GaAs$_{0.3125}$Sb$_{0.6875}$/In$_{0.3125}$Al$_{0.5625}$Ga$_{0.125}$As$_{0.4375}$Sb$_{0.5625}$ interface (substrate: InP(001)) / HSE06 with spin–orbit coupling / electron barrier from the first layer into the second 0.312 eV / hole barrier from the first layer into the second 0.273 eV / calculated first layer's gap 0.652 eV / calculated second layer's gap 1.24 eV
Al$_{0.4375}$Ga$_{0.5625}$N/AlN interface (substrate: AlN(0001)) / HSE06 with spin–orbit coupling / electron barrier from the first layer into the second 0.896 eV / calculated first layer's gap 4.26 eV / calculated second layer's gap 5.64 eV
NaSbO$_3$/AgTaO$_3$ interface (substrate: CaTiO$_3$(001)) / a dielectric-dependent hybrid with spin–orbit coupling (remark: this method failed a lab check: barrier for electrons) / electron barrier from the first layer into the second 0.866 eV
Al$_{0.1875}$Ga$_{0.8125}$As/MgS interface (substrate: GaAs(110)) / HSE06 with spin–orbit coupling (remark: this method failed a lab check: barrier for electrons) / electron barrier from the first layer into the second 0.313 eV
Ge/GaAs$_{0.6875}$Sb$_{0.3125}$ interface (substrate: In$_{0.3125}$Al$_{0.25}$Ga$_{0.4375}$As(110)) / HSE06 with spin–orbit coupling (remark: this method failed a lab check: barrier for electrons) / electron barrier from the first layer into the second 0.272 eV
InAs/In$_{0.3125}$Al$_{0.6875}$As$_{0.875}$Sb$_{0.125}$ interface (substrate: InAs$_{0.25}$P$_{0.75}$(001)) / HSE06 with spin–orbit coupling / electron barrier from the first layer into the second 0.915 eV / hole barrier from the first layer into the second 0.216 eV / calculated first layer's gap 0.318 eV / calculated second layer's gap 1.45 eV
In$_{0.5625}$Al$_{0.0625}$Ga$_{0.375}$As/GaAs$_{0.5}$Sb$_{0.5}$ interface (substrate: InP(001)) / HSE06 with spin–orbit coupling / electron barrier from the first layer into the second 0.444 eV / hole barrier from the first layer into the second -0.394 eV / calculated first layer's gap 0.691 eV / calculated second layer's gap 0.741 eV
In0.3125Ga0.6875As/In0.25Al0.75P on In0.25Ga0.75As(001) / HSE06 with spin–orbit coupling / electron barrier from the first layer into the second 0.314 eV / hole barrier from the first layer into the second 0.717 eV / calculated first layer's gap 0.809 eV / calculated second layer's gap 1.84 eV
In$_{0.25}$Al$_{0.75}$As$_{0.375}$P$_{0.625}$/ZnS$_{0.4375}$Te$_{0.5625}$ interface (substrate: GaAs(110)) / HSE06 with spin–orbit coupling (remark: this method failed a lab check: barrier for electrons) / electron barrier from the first layer into the second 0.256 eV
CdTe/MgSe0.3125Te0.6875 on CdTe(110) / HSE06 with spin–orbit coupling / electron barrier from the first layer into the second 0.507 eV / calculated first layer's gap 1.27 eV / calculated second layer's gap 2.30 eV
GaSb/In0.0625Al0.9375As on In0.55Ga0.45As(110) / HSE06 with spin–orbit coupling / electron barrier from the first layer into the second 0.0808 eV / hole barrier from the first layer into the second 1.31 eV / calculated first layer's gap 0.397 eV / calculated second layer's gap 1.79 eV
In$_{0.5}$Ga$_{0.5}$As/AlAs interface (substrate: AlAs(001)) / HSE06 with spin–orbit coupling / electron barrier from the first layer into the second 0.483 eV / hole barrier from the first layer into the second 0.743 eV / calculated first layer's gap 0.767 eV / calculated second layer's gap 1.99 eV